Calculated properties

| crystal | symmetry | case | theory | remark | result |
|---|---|---|---|---|---|
| In2Ga5As7 | Cm | Cm order with 48% unlike pairs | PBE | - | unit-cell parameter a 13.79 Å; b-axis length 4.155 Å; unit-cell parameter c 12.50 Å; ρ 5.138 g cm⁻³; average nearest-neighbor distance 2.519 Å; ∠(a, c) of the conventional cell 95.84 degrees |
| FeYAsS | P4/nmm | opposite spins on successive (100) layers | WC | doubtful: it includes the strain energy of another functional's geometry | energy relative to the ferromagnetically initialized state -23.45 meV per Fe atom |
| Mg2AsCl | P3m1 | +2.4% biaxial strain in the (0001) plane, other dimensions held | PBE+D3(BJ) | without LO-TO splitting | highest Γ-point phonon frequency 329 cm-1 |
| InGa₂Al₃N₆ | Cm | +2.4% (010) biaxial strain | PET-OMat-S (machine-learned potential) | - | cell volume per atom 12 Å³/atom |
| CoPtGeSi | Pmn2₁ | - | SevenNet-0 (machine-learned potential) | - | bulk modulus 147 GPa |
| MgCdBr4 | - | sheet | PBE0 | - | electron affinity (EA) 2.8 eV |
| Nb₂O₅ (niobium pentoxide) | Pmm2 | under biaxial strain of +1% in the (010) plane, other dimensions fixed | SevenNet-0 (machine-learned potential) | doubtful | strain energy Es 4.102 meV per atom; direction-averaged in-plane stress σip (positive for tension) 5.001 GPa |
| ordered CuGa₀.₅Al₀.₅S₂ | I4̄ | +0.75% (001) biaxial strain | PBE | - | strain perpendicular to the (001) plane -0.886 % |
| AgTlI₂ | I4/mcm | -0.5% (001) biaxial strain | PBEsol | - | calculated direct band gap 1.255 eV |
| L12 MnNi₃ | - | - | PET-OMat-S (machine-learned potential) | - | ΔHf -0.1 eV atom⁻¹ |
| CoNiO₂ | P2/m | +1.2% (001) biaxial strain | LDA | - | maximum site-projected spin moment 2.240 μB; strain energy Es 3.187 meV per atom; direction-averaged in-plane stress σip (positive for tension) 4.678 GPa |
| ordered Zn₀.₅Cd₀.₅Cl₂ | - | nanosheet | r2SCAN | - | VBM depth below vacuum 8.2 eV |